Simulation summary

[MS0] GaSe (I4/mmm): electronic density of states near the Fermi level (within about 0.2 eV) = 0.134 states/eV per atom
[LDA (VWN)] Ni3Pd3Fe2 (No. 6), ε_biax = +1.5% in the (001) plane: electronic density of states near the Fermi level (within about 0.2 eV) = 1.111 states/eV per atom, spin polarization P close to the Fermi level = -60.77 %, maximum local spin moment = 2.744 μB
[r2SCAN meta-GGA] TiSc2C2 (No. 12): electronic density of states near the Fermi level (within about 0.2 eV) = 0.329 states/eV per atom
[HSE06 hybrid DFT] ZrSrSb (No. 139): electronic density of states near the Fermi level (within about 0.2 eV) = 0.593 states/eV per atom
[vdW-DF-C09] Ni4Co3Fe (No. 71), ε_biax = +1.6% in the (100) plane: electronic density of states near the Fermi level (within about 0.2 eV) = 1.124 states/eV per atom, spin polarization P close to the Fermi level = -70.34 %, maximum local spin moment = 2.594 μB
[AM05] fluorite-type PtSn2 (Fm-3m), +6.75% shear strain between [110] and [001]: electronic density of states near the Fermi level (within about 0.2 eV) = 0.358 states/eV per atom, Fermi velocity averaged over the Fermi surface = 8.264 10⁵ m/s, E(ε) − E(0) = 9.507 meV atom⁻¹, τ_shear = 2.003 GPa
[DFT (PBEsol)] SnZnTa4C2 (No. 187), keeping the Ta4ZnGaC2 lattice: electronic density of states near the Fermi level (within about 0.2 eV) = 0.494 states/eV per atom
[DFT-LDA] Nb3CrC2N2 (No. 156): electronic density of states near the Fermi level (within about 0.2 eV) = 0.367 states/eV per atom
[r2SCAN meta-GGA] MgLa2CoC (P4/mmm), at 4 GPa: electronic density of states near the Fermi level (within about 0.2 eV) = 0.663 states/eV per atom
[AM05] Sc6MnZnN2 (R32): electronic density of states near the Fermi level (within about 0.2 eV) = 1.027 states/eV per atom, spin polarization P close to the Fermi level = -18.10 %, maximum local spin moment = 3.885 μB
[rev-vdW-DF2] Sn5SiC4 (No. 160), at p = 2 GPa (remark: doubtful: the k-mesh, or the interpolation on it, may be too coarse): electronic density of states near the Fermi level (within about 0.2 eV) = 0.384 states/eV per atom
[optB88-vdW] Cu2SnTe3 (Imm2), +1.5% biaxial strain in the (010) plane: electronic density of states near the Fermi level (within about 0.2 eV) = 0.229 states/eV per atom, E(ε) − E(0) = 3.605 meV atom⁻¹, direction-averaged in-plane stress σip (positive for tension) = 1.149 GPa
[r²SCAN+rVV10] D1a Ni4Mo: electronic density of states near the Fermi level (within about 0.2 eV) = 0.973 states/eV per atom
[DFT (PBEsol)] rhenium(VI) fluoride (No. 148), keeping the MnF6 lattice: electronic density of states near the Fermi level (within about 0.2 eV) = 0.945 states/eV per atom, spin polarization P close to the Fermi level = 99.91 %, maximum local spin moment = 0.832 μB
[AM05] MoSiC2 (No. 115), at p = 5 GPa: electronic density of states near the Fermi level (within about 0.2 eV) = 0.662 states/eV per atom, Fermi velocity averaged over the Fermi surface = 3.987 10⁵ m/s
[r2SCAN meta-GGA] Co3FeGe (No. 63): electronic density of states near the Fermi level (within about 0.2 eV) = 0.527 states/eV per atom, spin polarization P close to the Fermi level = -37.91 %, maximum local spin moment = 3.049 μB
[v2-sregTM] BaMgCu2P2 (P-3m1), -3% biaxial strain in the (10-10) plane: electronic density of states near the Fermi level (within about 0.2 eV) = 0.098 states/eV per atom
[DFT (PBEsol)] MgTiN2 (I41/amd): electronic density of states near the Fermi level (within about 0.2 eV) = 0.028 states/eV per atom
[DFT (PBEsol)] ZrTi3C4 (No. 65): electronic density of states near the Fermi level (within about 0.2 eV) = 0.154 states/eV per atom
[OFR2] AgOsTaO6 (No. 149), ε_biax = -2% in the (0001) plane: electronic density of states near the Fermi level (within about 0.2 eV) = 0.338 states/eV per atom, spin polarization P close to the Fermi level = 72.41 %, maximum local spin moment = 1.349 μB
[r2SCAN meta-GGA] PtRh2Sc3 (No. 123), ε_biax = -1% in the (001) plane (remark: doubtful: the k-mesh, or the interpolation on it, may be too coarse): electronic density of states near the Fermi level (within about 0.2 eV) = 0.389 states/eV per atom, E(ε) − E(0) = 2.558 meV atom⁻¹, direction-averaged in-plane stress σip (positive for tension) = -2.579 GPa
[rev-vdW-DF2] MoRe2Te6 (No. 187): electronic density of states near the Fermi level (within about 0.2 eV) = 0.790 states/eV per atom
[vdW-DF-cx] RhLaBa2O6 (No. 12): electronic density of states near the Fermi level (within about 0.2 eV) = 0.419 states/eV per atom, spin polarization P close to the Fermi level = -78.27 %, maximum local spin moment = 1.007 μB
[mBEEF] Al4Ti (No. 87): electronic density of states near the Fermi level (within about 0.2 eV) = 0.605 states/eV per atom
[HSE06 hybrid DFT] Y4SnN5 (I4/m): electronic density of states near the Fermi level (within about 0.2 eV) = 0.144 states/eV per atom
[HSE06+D3(BJ)] Sn2TaSSe5 (No. 156): electronic density of states near the Fermi level (within about 0.2 eV) = 0.210 states/eV per atom
[rVV10] TaZrTiSe6 (No. 156), ε_biax = -3% in the (0001) plane: electronic density of states near the Fermi level (within about 0.2 eV) = 0.411 states/eV per atom, E(ε) − E(0) = 17.98 meV atom⁻¹, direction-averaged in-plane stress σip (positive for tension) = -4.191 GPa
[r2SCAN meta-GGA] Pt4Ba2GeSb3 (No. 115), ε_biax = +0.8% in the (110) plane (remark: doubtful): electronic density of states near the Fermi level (within about 0.2 eV) = 0.535 states/eV per atom
[r2SCAN meta-GGA] Zn3Ni (No. 139), keeping the NiAu3 lattice (remark: doubtful: the average over energy may be far from the value at the Fermi level itself, and can even change the other way): electronic density of states near the Fermi level (within about 0.2 eV) = 0.409 states/eV per atom
[DFT (PBEsol)] Hf3Y4 (No. 139), ε_biax = +1% in the (001) plane (remark: doubtful: the average over energy may be far from the value at the Fermi level itself, and can even change the other way): electronic density of states near the Fermi level (within about 0.2 eV) = 1.561 states/eV per atom
[optB88-vdW] CoRu7 (No. 225), ε_biax = -1.6% in the (001) plane: electronic density of states near the Fermi level (within about 0.2 eV) = 1.038 states/eV per atom
[DFT-LDA] Ni4RuTa (No. 216): electronic density of states near the Fermi level (within about 0.2 eV) = 1.191 states/eV per atom, spin polarization P close to the Fermi level = -2.32 %, maximum local spin moment = 0.257 μB